{"formula": "α-quartz SiO2", "sg": "P3221", "case": "S on O's site next to a vacancy of O, charge +1, spin 1/2, about C1 symmetry, nucleus: S with 2 Si at 2.10 Å, part of the defect, 2.1 Å from the atom with the most spin", "xc": "DD-PBE0 on HSE06 geometries", "remark": "this charge is never the stable one; the sign means little, as η is near 1", "³³S NQCC [MHz]": 22.2}
{"formula": "monoclinic HfO2", "sg": "P21/c", "case": "Al on Hf's site next to S on O's site, charge 0, spin 1/2, on the O site with 3 Hf at a mean 2.08 Å, about C1 symmetry, nucleus: S with 1 Al at 2.25 Å, 1 O at 2.28 Å and 3 Hf at 2.56 to 3.02 Å, part of the defect and with the most spin", "xc": "PBEsol on HSE06 geometries", "remark": "this charge is never the stable one", "³³S NQCC [MHz]": -28.6, "net unpaired spin inside the atomic Voronoi polyhedron [electrons]": 0.439}
{"formula": "cubic diamond (C)", "case": "Be_C-S_C pair, charge -1, spin 1/2, about Cs symmetry, nucleus: S with 3 C at 1.70 to 1.78 Å and 1 Be at 1.76 Å, part of the defect and with the most spin", "xc": "r²SCAN on HSE06 geometries", "³³S NQCC [MHz]": 25.0, "net unpaired spin inside the atomic Voronoi polyhedron [electrons]": 0.256}